DFT results

hydrogen-terminated silicon (110) surface with one H atom on each topmost Si, reaction aniline → NHPh* + H* (by N-H scission, opening one of the surface's Si-Si bonds), in-plane cell area 1.25 nm²
functional: ωB97M-V//r²SCAN+rVV10
remark: r2SCAN+rVV10 missed its lab check on barriers
activation barrier (from the adsorbed state): 1.70 eV
transition-state energy (relative to the separated reactants): 1.12 eV

methyl-functionalized amorphous SiO2 (model of SiOCH) with 2.8 Si-CH3/nm² and 1.4 OH/nm², reaction O-H* + SiH(NMe2)3 → O-Si(NMe2)3* + H2 (SiH(NMe2)3 = tris(dimethylamino)silane), in-plane cell area 1.45 nm²
functional: rev-vdW-DF2//r²SCAN+rVV10
remark: r2SCAN+rVV10 missed its lab check on barriers; one patch of a glass that a learned potential made; the slab may have a lower form
activation barrier (from the adsorbed state): 1.76 eV
transition-state energy (relative to the separated reactants): 0.95 eV

bare TiN(100), reaction CF3C2H4SH → C3H4F3S* + H* (by S-H scission, with the H going to the surface's N), 1.16 nm² cell
functional: RPBE//r²SCAN+rVV10
remark: r2SCAN+rVV10 missed its lab check on barriers
activation barrier (from the adsorbed state): 0.24 eV
transition-state energy (relative to the separated reactants): 0.50 eV

otherwise H-covered Si(001)-2×1, reaction I* + H* → HI(g) (recombinative desorption) at neighbouring atoms of two dimers in one row (Ge-I and Ge-H), 2.36 nm² cell
functional: r²SCAN+rVV10
remark: this method missed its lab check on barriers; no saddle was found
activation barrier: 2.71 eV

monolayer MoS2, with one top S in 16 missing, etch step SOCl2(g) → Cl (on 3 Mo) + SOCl (near the surface, with no covalent bond to it) (SOCl2 breaking its S-Cl bond), A_cell = 1.40 nm²
functional: HSE06-D3(BJ)//r²SCAN+rVV10
remark: not checked against measurements; the path was followed in a higher electronic state
activation barrier (from the adsorbed state): 0.30 eV
transition-state energy (relative to the separated reactants): -0.26 eV
reverse barrier: 1.39 eV
overall barrier (largest rise from any state to a later one): 0.30 eV

β-Si3N4(0001) with surface group densities of 6.0 nm⁻² (OH) and 6.0 nm⁻² (NH), reaction O-H* + Hf(MeCp)2Me2 → O-Hf(MeCp)Me2* + MeCpH (Hf(MeCp)2Me2 = dimethylbis(methylcyclopentadienyl)hafnium), in-plane cell area 1.50 nm²
functional: r²SCAN+rVV10
remark: this method missed its lab check on barriers; a lower path may exist; the slab has a lower form
activation barrier (from the adsorbed state): 1.73 eV
transition-state energy (relative to the separated reactants): 0.93 eV

amorphous HfO2 with 6.7×10¹⁴ OH/cm², reaction O-H* + Hf(OtBu)4 → O-Hf(OtBu)3* + tBuOH (Hf(OtBu)4 = tetrakis(tert-butoxo)hafnium) at a full inhibitor layer of bis(dimethylamino)dimethylsilane (bound by SiMe2(NMe2)2 + H* → SiC4H12N* + C2H7N; 1.7 per nm²), less one molecule per cell,, in-plane cell area 1.19 nm²
functional: optB88-vdW//r²SCAN+rVV10
remark: not checked against measurements; crowded by its periodic images; one patch of a glass that a learned potential made
activation barrier (from the adsorbed state): 0.56 eV

bare Cu(111) slab, reaction SiMe3Cl → C3H8ClSi* + H* (by C-H scission; SiMe3Cl = chlorotrimethylsilane), in-plane cell area 0.88 nm²
functional: rev-vdW-DF2//r²SCAN+rVV10
remark: r2SCAN+rVV10 missed its lab check on barriers
activation barrier (from the adsorbed state): 1.46 eV
transition-state energy (relative to the separated reactants): 1.04 eV